Computed values

formula & space group & method & result & measured \\
\hline
NaLiS & P4/nmm & DFT-PBEsol & density 1.99 g/cm³ & - \\
Ti3InN & Pm-3m & DFT-r2SCAN & density 6.13 g/cm³; energy above competing phases 28 meV/atom; cohesive energy 5.22 eV/atom; states at Fermi level 0.43 per eV per atom & density = 6.15 g/cm³ (cubic, X-ray density) \\
Hg3ZnTe4 & P-43m & r²SCAN+rVV10 & density 7.42 g/cm³; energy above competing phases 7 meV/atom; cohesive energy 1.99 eV/atom & - \\
NaZnSb & P4/nmm & DFT-r2SCAN & density 4.80 g/cm³; energy above competing phases 9 meV/atom; cohesive energy 2.11 eV/atom & - \\
CuZn3 & P63/mmc & DFT-r2SCAN & density 8.22 g/cm³; energy above competing phases -3 meV/atom; cohesive energy 2.17 eV/atom; states at Fermi level 0.20 per eV per atom & - \\
monoclinic ScOF & - & DFT-r2SCAN & density 3.87 g/cm³; energy above competing phases -28 meV/atom; cohesive energy 6.66 eV/atom & - \\
TlLuTe$_2$ & R$\bar{3}$m & r²SCAN+rVV10 & density 7.94 g/cm³; energy above competing phases -51 meV/atom; cohesive energy 4.12 eV/atom & density = 7.73 g/cm³ (α-NaFeO2 type, X-ray density) \\
Tl$_2$CdGeTe$_4$ & I$\bar{4}$2m & r²SCAN+rVV10 & density 7.24 g/cm³; energy above competing phases -14 meV/atom; cohesive energy 2.84 eV/atom & - \\